When Sn2TiHfS8 [C2/m] is calculated with PET-OMat-S+D3(BJ) (machine-learned potential), the volume is 21.9 Å³ per atom.
We ran RPBE on yttrium monoaluminate [R32] (remark: doubtful) and found that its hole mass (harmonic mean over directions) is 1.750 m_e.
We ran HSE06+D3(BJ) on germanium-site indium (site 3 of 5) in ordered Ge2.5Si0.5N4 [Pm] (In doping level: 10%) and found that its calculated widest gap near the Fermi level is 2.294 eV, its calculated gap between filled and empty levels is 0.685 eV, its net spin moment of the cell is 1 μB and its largest spin moment on one atom is 0.512 μB.
When a (10-10)-oriented Ti2CN surface [P-3m1] (t_film = 10.4 Å) is calculated with DFT-PBE, the density of states within about 0.2 eV of the Fermi level is 0.578 states/eV per atom.